Simulation summary

HSE06 + transition-state theory with r²SCAN prefactors gives chlorine interstitial (Cl_i) in a-In-Ga-Zn-O with In:Ga:Zn = 1:4:1 (per-site values, averaged) (remark: a learned potential made the glass; not checked against measurements; a lower hop is often missed; one hop doesn't show how mobile it is) a lg of the lowest-barrier Cl migration-hop rate in s⁻¹, charge -1, at 100 °C of -6.1, a lg of the lowest-barrier Cl migration-hop rate in s⁻¹, charge -1, at 250 °C of -0.6 and a lg of the lowest-barrier Cl migration-hop rate in s⁻¹, charge -1, at 400 °C of 2.5. r²SCAN + transition-state theory gives interstitial H in amorphous In-Ga-Zn oxide (In:Ga:Zn = 2:1:3) (mean over sites) (remark: a learned potential made the glass; not checked against measurements; leaves out hops that are too fast for the theory, which lowers the mean) an order of magnitude (log10) of the per-second rate at which the proton moves to another O by its lowest-barrier hop at 250 °C, charge state +1 of 8.4 and an order of magnitude (log10) of the per-second rate at which the proton moves to another O by its lowest-barrier hop at 400 °C, charge state +1 of 9.4. HISS + transition-state theory with r²SCAN prefactors gives interstitial O in amorphous In-Zn oxide (In:Zn = 1:2) (mean over sites) (remark: a learned potential made the glass; not checked against measurements; it may sooner change its charge at most sites; a lower hop is often missed) a log10 k_hop, O-O bond passing to a different O pair via the lowest barrier, k in s⁻¹, q = 0, 100 °C of -10.6, a log10 k_hop, O-O bond passing to a different O pair via the lowest barrier, k in s⁻¹, q = 0, 250 °C of -3.7 and a log10 k_hop, O-O bond passing to a different O pair via the lowest barrier, k in s⁻¹, q = 0, 400 °C of 0.1. HSE06 + transition-state theory with r²SCAN prefactors predicts that fluorine incorporated in place of oxygen in an amorphous oxide of In, Ga and Zn in the atomic ratio 2:1:2 (per-site values, averaged) (remark: a learned potential made the glass; not checked against measurements; a lower hop is often missed; one hop doesn't show how mobile it is) has a lg of the lowest-barrier F migration-hop rate in s⁻¹, charge +1, at 100 °C of -6.5, a lg of the lowest-barrier F migration-hop rate in s⁻¹, charge +1, at 250 °C of -0.8 and a lg of the lowest-barrier F migration-hop rate in s⁻¹, charge +1, at 400 °C of 2.3. r²SCAN + transition-state theory gives interstitial F in amorphous In-Ga-Zn oxide (In:Ga:Zn = 2:3:1) (mean over sites) (remark: a learned potential made the glass; not checked against measurements; a lower hop is often missed; one hop doesn't show how mobile it is) a lg of the lowest-barrier F migration-hop rate in s⁻¹, charge -1, at 100 °C of -2.1, a lg of the lowest-barrier F migration-hop rate in s⁻¹, charge -1, at 250 °C of 2.1 and a lg of the lowest-barrier F migration-hop rate in s⁻¹, charge -1, at 400 °C of 4.5. DD-PBE0 + transition-state theory with r²SCAN prefactors predicts that the F_O defect in amorphous InGaZnO4 with a low mass density of 5.53 g cm⁻³ (per-site values, averaged) (remark: a learned potential made the glass; not checked against measurements; a lower hop is often missed; one hop doesn't show how mobile it is) has a lg of the lowest-barrier F migration-hop rate in s⁻¹, charge +1, at 100 °C of -6.7, a lg of the lowest-barrier F migration-hop rate in s⁻¹, charge +1, at 250 °C of -1.0 and a lg of the lowest-barrier F migration-hop rate in s⁻¹, charge +1, at 400 °C of 2.2.